[r2SCAN+rVV10] a-SiO2–MgO–B2O3 (66.3 mol% SiO2, 30.1 mol% MgO, 3.6 mol% B2O3) (remark: a learned potential made the glass): average bond distance = 1.750 Å, formation energy E_f = -2.933 eV/atom